DFT results

## Be3Pt2La (space group P6/mmm)
r2SCAN meta-GGA results
computed band gap: 0.00 eV